Simulation summary

PBEsol gives monoclinic AuHf₄Zn (C2/m, No. 12) a density of states N(E) averaged over approximately E_F ± 0.4 eV of 0.591 states/eV per atom.